orthorhombic CaB2S4 in Cccm by DFT-r2SCAN => highest infrared-active longitudinal optical mode frequency 733 cm^-1
orthorhombic Al2Se2S in Imm2 by r2SCAN and r2SCAN+rVV10 => highest infrared-active longitudinal optical mode frequency 545 cm^-1
trigonal Ba3Te2Se in P-3m1 by r2SCAN and r2SCAN+rVV10 => highest infrared-active longitudinal optical mode frequency 154 cm^-1
orthorhombic BeZnS2 in Pmc2_1 by DFT-r2SCAN => highest infrared-active longitudinal optical mode frequency 623 cm^-1
orthorhombic RuSbAs in Pmn2_1 by DFT-r2SCAN => highest infrared-active longitudinal optical mode frequency 294 cm^-1
PbMnO(BO3) in Pnma by r2SCAN+U and HSE06 => highest infrared-active longitudinal optical mode frequency 1342 cm^-1
orthorhombic GaNaCl4 in P2_12_12_1 by r2SCAN and r2SCAN+rVV10 => highest infrared-active longitudinal optical mode frequency 398 cm^-1
trigonal AlInTeO6 in P-31c by DFT-r2SCAN => highest infrared-active longitudinal optical mode frequency 786 cm^-1